1. Si: the Si(001) surface with 1 Br, 1 P and 1 Si added, structure 0080bb: PBEsol E − E_start -0.19 eV